Simulation summary

1. La5NiTe2(010) in No. 55, 18.8-Å-thick slab: r2SCAN surface energy 0.72 J/m2
2. CaRuRhC2 in I-4m2, (100) surface, 11.1 Å film: PET-OMAD-S (machine-learned potential) surface energy 1.53 J/m2